amorphous In-Zn-O with In:Zn = 2:1, H atom (neighbours Zn at 1.62 Å (which has 3 O), Zn at 1.72 Å (3 O); nearest O at 2.60 and 2.77 Å) at an O vacancy holding one H (charge +1; as H on metal; the missing O was bonded to 2 In and 2 Zn; nearest metals Zn at 1.8 Å, Zn at 2.0 Å, In at 2.1 Å, In at 3.0 Å and In at 3.7 Å)
functional: LAK on r²SCAN geometries
remark: such values missed their lab check, which had only other elements; a learned potential made the glass; includes a lasting rearrangement of the glass
²H C_Q: 0.056 MHz
asymmetry η_Q of the quadrupole coupling tensor: 0.58

bare hexagonal La2O3(0001), F atom (bonded to 3 La of the surface; F-surface La 2.36 to 2.98 Å) of reacted XeF2 (split into Xe (on La) and 2 × F (on La)), coverage 0.83 per nm²
functional: r²SCAN ΔSCF on r²SCAN+rVV10 geometries
remark: not checked against measurements; other products may be lower
initial-state contribution to the F 1s core-level shift relative to F bonded to Xe in gas-phase XeF₂: -2.04 eV